Relaxed structures from a DFT study of the reaction AlMe3 → AlMe2* + Me* (dissociative adsorption) on bare monoclinic WO3(001)

They can include metastable forms and reference structures, such as a clean host or a free molecule. Learned potentials proposed many of the starting structures, and made any amorphous part.

A slab (AlC3H9O96W32), relaxed in r2SCAN+rVV10 with the first 64 atoms held:
141
Lattice="10.4162 0 0 -0.0416 10.4161 0 0 0 32.5" pbc="T T F"
O 4.424 1.112 6
O 9.318 1.441 6.007
O 9.612 6.32 6
O 4.089 6.649 6.007
W 4.149 1.048 7.661
W 9.277 1.123 7.662
O 8.126 4.812 7.746
O 2.88 4.854 7.699
W 4.048 6.331 7.662
W 9.336 6.256 7.661
O 2.897 10.02 7.746
O 8.067 10.062 7.699
O 2.665 2.281 7.782
O 5.561 5.127 7.781
O 7.852 7.489 7.782
O 0.332 10.335 7.781
O 7.857 2.3 8.171
O 0.109 2.528 8.24
O 5.28 2.561 8.194
O 0.368 5.108 8.168
O 2.628 7.508 8.171
O 5.297 7.737 8.24
O 0.051 7.769 8.194
O 5.555 10.316 8.168
W 1.564 3.659 8.407
W 6.673 3.763 8.408
W 6.751 8.867 8.407
W 1.444 8.971 8.408
O 9.296 0.739 9.964
O 3.805 1.02 9.976
O 4.067 5.947 9.964
O 8.992 6.228 9.976
O 1.916 3.687 10.095
O 6.723 4.072 10.104
O 7.103 8.895 10.095
O 1.494 9.281 10.104
W 4.215 0.994 11.665
W 9.344 1.102 11.664
O 0.459 2.131 11.727
O 5.624 2.179 11.667
O 8.207 2.538 11.728
O 0.05 4.708 11.725
W 9.402 6.203 11.665
W 4.115 6.31 11.664
O 5.646 7.339 11.727
O 0.395 7.387 11.667
O 2.979 7.746 11.728
O 5.237 9.916 11.725
O 3.039 2.491 12.233
O 5.211 4.751 12.222
O 2.626 5.152 12.223
O 8.226 7.699 12.233
O -0.018 9.959 12.222
O 7.813 10.36 12.223
W 1.601 3.622 12.293
W 6.707 3.694 12.293
O 7.883 5.107 12.284
W 6.788 8.83 12.293
W 1.478 8.902 12.293
O 2.654 10.315 12.284
O 4.554 1.029 13.857
O 9.432 1.367 13.868
O 9.741 6.237 13.857
O 4.203 6.575 13.868
O 6.741 3.238 13.975
O 1.234 3.614 13.998
O 1.501 8.473 13.989
O 6.403 8.804 13.993
W 4.144 0.985 15.549
W 4.271 6.133 15.549
W 9.326 6.187 15.547
W 9.475 0.941 15.559
O 2.716 2.133 15.64
O 3.085 4.716 15.619
O 8.336 4.657 15.595
O 5.763 5.086 15.559
O 7.909 7.339 15.605
O 3.086 9.871 15.595
O 8.277 9.934 15.59
O 0.525 10.313 15.659
O 7.962 2.082 16.128
O 0.117 2.505 16.087
O 5.284 2.493 16.116
O 0.509 5.158 16.114
O 2.732 7.291 16.092
O 0.065 7.72 16.116
O 5.681 10.337 16.097
W 6.812 3.505 16.162
W 1.537 3.643 16.178
O 5.327 7.657 16.175
W 1.594 8.706 16.153
W 6.742 8.846 16.175
O 3.858 0.856 17.701
O 4.304 5.767 17.696
O 9.02 6.129 17.714
O 9.577 0.765 17.769
O 6.826 3.938 17.843
O 1.805 3.539 17.92
O 7.175 8.841 17.859
O 1.679 9.024 17.903
W 4.177 0.942 19.395
W 9.322 6.148 19.414
W 4.311 6.159 19.378
W 9.407 0.952 19.488
O 7.99 2.168 19.51
O 5.31 2.393 19.626
O 2.885 7.346 19.639
O 0.213 7.518 19.636
O 5.477 7.57 19.551
O 0.378 4.93 19.666
O 5.595 10.23 19.655
O 2.741 2.121 19.927
O 0.418 10.191 19.92
W 1.612 8.759 19.972
W 1.688 3.649 20.128
O 3.061 4.821 20.061
O 8.246 4.782 20.085
O 5.588 5.029 20.136
O 8.083 7.383 20.065
O 3.057 9.975 20.137
W 6.787 3.53 20.156
W 6.799 8.81 20.183
O 8.255 10.09 20.176
O 0.007 2.322 20.402
O 6.793 3.154 21.802
O 1.496 8.385 21.755
O 6.486 8.777 21.842
O 1.53 3.642 21.895
Al 0.042 2.612 22.304
H 10.198 7.441 22.37
H 1.3 6.502 22.544
H 8.958 4.729 22.572
C 0.844 7.492 22.631
H 1.36 0.444 22.721
H 10.048 0.129 22.802
C 0.409 0.856 23.066
C 9.316 3.91 23.2
H 0.949 7.866 23.648
H 8.443 3.472 23.683
H 9.941 4.351 23.987
H 0.436 0.901 24.159

A slab (AlC3H9O96W32), relaxed in r2SCAN+rVV10 with the first 64 atoms held:
141
Lattice="10.4162 0 0 -0.0416 10.4161 0 0 0 32.5" pbc="T T F"
O 4.424 1.112 6
O 9.318 1.441 6.007
O 9.612 6.32 6
O 4.089 6.649 6.007
W 4.149 1.048 7.661
W 9.277 1.123 7.662
O 8.126 4.812 7.746
O 2.88 4.854 7.699
W 4.048 6.331 7.662
W 9.336 6.256 7.661
O 2.897 10.02 7.746
O 8.067 10.062 7.699
O 2.665 2.281 7.782
O 5.561 5.127 7.781
O 7.852 7.489 7.782
O 0.332 10.335 7.781
O 7.857 2.3 8.171
O 0.109 2.528 8.24
O 5.28 2.561 8.194
O 0.368 5.108 8.168
O 2.628 7.508 8.171
O 5.297 7.737 8.24
O 0.051 7.769 8.194
O 5.555 10.316 8.168
W 1.564 3.659 8.407
W 6.673 3.763 8.408
W 6.751 8.867 8.407
W 1.444 8.971 8.408
O 9.296 0.739 9.964
O 3.805 1.02 9.976
O 4.067 5.947 9.964
O 8.992 6.228 9.976
O 1.916 3.687 10.095
O 6.723 4.072 10.104
O 7.103 8.895 10.095
O 1.494 9.281 10.104
W 4.215 0.994 11.665
W 9.344 1.102 11.664
O 0.459 2.131 11.727
O 5.624 2.179 11.667
O 8.207 2.538 11.728
O 0.05 4.708 11.725
W 9.402 6.203 11.665
W 4.115 6.31 11.664
O 5.646 7.339 11.727
O 0.395 7.387 11.667
O 2.979 7.746 11.728
O 5.237 9.916 11.725
O 3.039 2.491 12.233
O 5.211 4.751 12.222
O 2.626 5.152 12.223
O 8.226 7.699 12.233
O -0.018 9.959 12.222
O 7.813 10.36 12.223
W 1.601 3.622 12.293
W 6.707 3.694 12.293
O 7.883 5.107 12.284
W 6.788 8.83 12.293
W 1.478 8.902 12.293
O 2.654 10.315 12.284
O 4.554 1.029 13.857
O 9.432 1.367 13.868
O 9.741 6.237 13.857
O 4.203 6.575 13.868
O 6.746 3.271 13.992
O 1.24 3.605 13.999
O 1.494 8.464 13.976
O 6.408 8.805 13.993
W 4.15 0.966 15.548
W 9.48 0.957 15.56
O 3.087 4.708 15.627
O 5.745 5.095 15.625
W 4.239 6.169 15.559
W 9.355 6.211 15.555
O 7.911 7.344 15.615
O 3.086 9.861 15.57
O 8.273 9.951 15.609
O 2.719 2.124 15.66
O 8.324 4.685 15.662
O 0.517 10.315 15.656
O 7.952 2.109 16.115
O 0.122 2.5 16.102
O 5.293 2.499 16.101
W 6.799 3.526 16.142
O 0.512 5.147 16.1
O 2.724 7.284 16.079
O 0.058 7.719 16.115
O 5.68 10.335 16.096
W 1.557 3.64 16.18
O 5.324 7.663 16.171
W 1.592 8.732 16.179
W 6.756 8.841 16.178
O 3.86 0.83 17.685
O 4.222 5.83 17.73
O 9.561 0.765 17.784
O 9.099 6.174 17.755
O 1.813 3.563 17.931
O 6.789 3.879 17.898
O 7.171 8.82 17.866
O 1.694 9.053 17.882
W 4.172 0.907 19.38
W 4.284 6.188 19.416
W 9.475 0.903 19.507
W 9.373 6.186 19.456
O 7.945 2.099 19.602
O 5.277 2.424 19.612
O 5.428 7.616 19.561
O 5.645 10.269 19.632
O 0.451 5 19.718
O 0.182 7.579 19.732
O 2.851 7.31 19.812
O 2.732 2.09 19.902
W 6.809 3.539 19.92
O 8.281 4.714 19.999
O 0.463 10.257 19.989
W 1.717 3.641 20.112
O 3.129 4.772 20.118
O 5.644 5.064 20.068
O 8.037 7.33 20.089
O 3.115 9.965 20.136
O 8.296 10.025 20.137
W 1.622 8.739 20.24
W 6.805 8.809 20.178
O 10.386 2.437 20.254
O 6.644 3.243 21.726
O 6.479 8.818 21.835
O 1.5 3.547 21.876
O 1.544 8.573 21.919
Al 10.185 2.921 22.114
H 4.804 2.608 22.368
H 9.84 5.466 22.353
H 8.905 0.744 22.631
H 0.218 0.441 22.741
C 5.594 3.305 22.665
H 5.188 4.32 22.685
H 8.295 4.682 22.71
C 9.375 4.573 22.789
C 9.86 1.185 22.944
H 5.984 3.032 23.644
H 9.625 4.618 23.857
H 9.788 1.293 24.03

A slab (AlC3H9O96W32), relaxed in r2SCAN+rVV10 with the first 64 atoms held:
141
Lattice="10.4162 0 0 -0.0416 10.4161 0 0 0 32.5" pbc="T T F"
O 4.424 1.112 6
O 9.318 1.441 6.007
O 9.612 6.32 6
O 4.089 6.649 6.007
W 4.149 1.048 7.661
W 9.277 1.123 7.662
O 8.126 4.812 7.746
O 2.88 4.854 7.699
W 4.048 6.331 7.662
W 9.336 6.256 7.661
O 2.897 10.02 7.746
O 8.067 10.062 7.699
O 2.665 2.281 7.782
O 5.561 5.127 7.781
O 7.852 7.489 7.782
O 0.332 10.335 7.781
O 7.857 2.3 8.171
O 0.109 2.528 8.24
O 5.28 2.561 8.194
O 0.368 5.108 8.168
O 2.628 7.508 8.171
O 5.297 7.737 8.24
O 0.051 7.769 8.194
O 5.555 10.316 8.168
W 1.564 3.659 8.407
W 6.673 3.763 8.408
W 6.751 8.867 8.407
W 1.444 8.971 8.408
O 9.296 0.739 9.964
O 3.805 1.02 9.976
O 4.067 5.947 9.964
O 8.992 6.228 9.976
O 1.916 3.687 10.095
O 6.723 4.072 10.104
O 7.103 8.895 10.095
O 1.494 9.281 10.104
W 4.215 0.994 11.665
W 9.344 1.102 11.664
O 0.459 2.131 11.727
O 5.624 2.179 11.667
O 8.207 2.538 11.728
O 0.05 4.708 11.725
W 9.402 6.203 11.665
W 4.115 6.31 11.664
O 5.646 7.339 11.727
O 0.395 7.387 11.667
O 2.979 7.746 11.728
O 5.237 9.916 11.725
O 3.039 2.491 12.233
O 5.211 4.751 12.222
O 2.626 5.152 12.223
O 8.226 7.699 12.233
O -0.018 9.959 12.222
O 7.813 10.36 12.223
W 1.601 3.622 12.293
W 6.707 3.694 12.293
O 7.883 5.107 12.284
W 6.788 8.83 12.293
W 1.478 8.902 12.293
O 2.654 10.315 12.284
O 4.554 1.029 13.857
O 9.432 1.367 13.868
O 9.741 6.237 13.857
O 4.203 6.575 13.868
O 6.748 3.275 13.993
O 1.245 3.605 14
O 1.496 8.47 13.977
O 6.412 8.805 13.993
W 4.167 0.973 15.551
W 9.477 0.977 15.562
O 3.08 4.717 15.645
O 5.732 5.087 15.635
W 4.237 6.191 15.562
W 9.372 6.218 15.557
O 7.916 7.347 15.627
O 3.079 9.872 15.586
O 8.268 9.958 15.626
O 2.724 2.127 15.673
O 8.316 4.694 15.678
O 0.504 10.311 15.672
O 7.954 2.115 16.117
O 0.129 2.494 16.103
O 5.301 2.492 16.101
W 6.804 3.544 16.142
O 0.502 5.135 16.104
O 2.725 7.293 16.082
O 0.066 7.713 16.112
O 5.671 10.323 16.099
W 1.574 3.639 16.186
O 5.331 7.658 16.171
W 1.596 8.751 16.187
W 6.775 8.841 16.185
O 3.86 0.834 17.699
O 4.217 5.832 17.743
O 9.558 0.776 17.807
O 9.1 6.183 17.767
O 1.808 3.561 17.946
O 6.785 3.88 17.91
O 7.17 8.823 17.881
O 1.689 9.053 17.896
W 4.169 0.916 19.39
W 4.288 6.196 19.424
W 9.478 0.907 19.526
W 9.371 6.193 19.465
O 7.933 2.094 19.626
O 5.264 2.441 19.614
O 5.419 7.635 19.55
O 5.652 10.288 19.644
O 0.454 5.013 19.725
O 0.175 7.59 19.744
O 2.845 7.306 19.829
O 2.723 2.086 19.914
W 6.809 3.543 19.912
O 8.285 4.713 20
O 0.47 10.268 20.004
W 1.72 3.651 20.106
O 3.137 4.768 20.124
O 5.65 5.083 20.074
O 8.028 7.33 20.094
O 3.122 9.961 20.142
W 1.623 8.742 20.245
W 6.804 8.819 20.173
O 8.302 10.022 20.154
O 10.375 2.452 20.254
O 6.63 3.264 21.722
O 6.468 8.813 21.829
O 1.495 3.555 21.871
O 1.543 8.579 21.924
Al 10.182 2.937 22.116
H 4.79 2.663 22.393
H 9.837 5.481 22.358
H 8.915 0.746 22.631
H 5.181 4.384 22.641
C 5.584 3.368 22.66
H 8.291 4.694 22.708
H 0.231 0.463 22.754
C 9.37 4.587 22.791
C 9.863 1.2 22.947
H 5.974 3.132 23.649
H 9.616 4.632 23.86
H 9.781 1.313 24.033
